crystal & symmetry & case & theory & remark & result \\
\hline
Ir1 Ti4 Zr1(100) slab & C2/m & 12.1 Å film & HSE03 & - & electronic density of states near the Fermi level (within about 0.2 eV) 0.671 states/eV per atom \\
WMo & P4/nmm & - & r2SCAN+SOC & - & electronic density of states near the Fermi level (within about 0.2 eV) 0.485 states/eV per atom \\
Au4 Ga2 In1(10-11) slab & R-3m & 10.9 Å film & r2SCAN+SOC & - & electronic density of states near the Fermi level (within about 0.2 eV) 0.326 states/eV per atom \\
Cu1 Hf1 Zn1(11-20) slab & P-6m2 & 12.8 Å film & DFT (LDA) & - & electronic density of states near the Fermi level (within about 0.2 eV) 0.860 states/eV per atom \\
Au2 Pd1 Sb2 Sn2 & C2/m & - & MVS & - & electronic density of states near the Fermi level (within about 0.2 eV) 0.393 states/eV per atom \\
Cu5 La4 Y1(110) slab & P4/mmm & 5.0 Å film & DFT-PBEsol & - & electronic density of states near the Fermi level (within about 0.2 eV) 1.385 states/eV per atom \\
As2 Cu1 Yb1(100) slab & P4/nmm & 9.7 Å film & hybrid DFT (HSE06) & - & electronic density of states near the Fermi level (within about 0.2 eV) 0.531 states/eV per atom \\
In1 S1 Se1 Zr1(11-20) slab & R3m & 5.4 Å film & DFT-PBEsol & - & electronic density of states near the Fermi level (within about 0.2 eV) 0.391 states/eV per atom \\
Bi1 Co1 Cu1 Sn1(11-20) slab & P3m1 & 4.1 Å film & BEEF-vdW & doubtful & electronic density of states near the Fermi level (within about 0.2 eV) 0.557 states/eV per atom \\
Co1 Ni1 Te4(010) slab & C2/m & 7.7 Å film & AM05 & - & electronic density of states near the Fermi level (within about 0.2 eV) 0.587 states/eV per atom \\
ZrCoGe & P4/nmm & (100) surface, 3.8 Å film & WC & - & electronic density of states near the Fermi level (within about 0.2 eV) 0.848 states/eV per atom \\
FeRh2Al3 & P4/mmm & (110) surface, 4.1 Å film & DFT (r2SCAN) & - & electronic density of states near the Fermi level (within about 0.2 eV) 0.453 states/eV per atom; spin polarisation of the electronic states near the Fermi level -4.44 %; maximum local spin moment 2.558 Bohr magnetons \\
O1 Zr2(001) slab & P42/mnm & 4.9 Å film & hybrid DFT (HSE06) & - & electronic density of states near the Fermi level (within about 0.2 eV) 0.505 states/eV per atom \\
Au3 Bi3 In4 & P3m1 & - & DFT-PBEsol & doubtful & electronic density of states near the Fermi level (within about 0.2 eV) 0.382 states/eV per atom \\
Co2 Ir1(11-20) slab & P-6m2 & 6.5 Å film & hybrid DFT (HSE06) & not the ground state & electronic density of states near the Fermi level (within about 0.2 eV) 0.248 states/eV per atom \\
Au3 Hf2(100) slab & P4/nmm & 5.3 Å film & TM & - & electronic density of states near the Fermi level (within about 0.2 eV) 0.784 states/eV per atom \\